Calculated properties

Formula & Space group & System & Method & Result & experimental value \\
\hline
hexagonal Ta2V3Si & P63/mmc & (0001) in-plane biaxial strain of +3% & r²SCAN & density of states within about 0.4 eV of the Fermi energy 1.002 states/eV per atom; energy difference ΔE with respect to the unstrained lattice 20.63 meV per atom; direction-averaged in-plane stress σ_ip (positive for tension) 6.630 GPa & - \\
monoclinic Co3Pd4Ni3 & Cm & uniaxial strain ∥ [100]: -1.6% & EAM (force field) & energy difference ΔE with respect to the unstrained lattice 0.841 meV per atom; uniaxial tensile stress (negative in compression) -1.279 GPa & - \\
α-quartz SiO2 & P3221 & +2.4% biaxial strain in the (0001) plane, other dimensions held & PBEsol & conduction-band effective mass 0.51 m_0 & SiO2 (amorphous): electron mass 0.5 m_e (film, tunnelling effective mass, thermally grown thin oxide, Fowler-Nordheim tunnelling) \\
Pb2ZrTiO6 & I4/m & +3% biaxial strain in the (001) plane, other dimensions held & PBEsol & hole effective mass (harmonic mean over directions) 0.674 m_0; energy difference ΔE with respect to the unstrained lattice 25.60 meV per atom; direction-averaged in-plane stress σ_ip (positive for tension) 9.974 GPa & - \\